Simulation summary

| formula | space group | system | theory | result |
|---|---|---|---|---|
| Sr5V3O13 | P63/m | (0001) surface, on: anion | r²SCAN+U | adsorption energy of H on an anion -2.81 eV |
| orthorhombic Pt3Ni5Fe4 | #47 | - | DFT-r2SCAN | bulk modulus 208 GPa |
| tetragonal GaZn2AgTe4 | #121 | - | DFT-r2SCAN | density 5.74 g/cm³; energy above competing phases 5 meV/atom; cohesive energy 2.67 eV/atom |
| CsNd12Co12Si12 | Cmmm | - | r²SCAN+rVV10 | density 5.86 g/cm³; energy above competing phases 40 meV/atom; states at Fermi level 0.24 per eV per atom |